First-principles data

(10-11) grain boundary in Ru with O at interstitial site 1, in a 3-fold supercell; PET-MAD (a learned potential); mean segregation energy ΔE<sub>seg</sub> per point defect -0.721 eV; grain boundary expansion 0.227 Å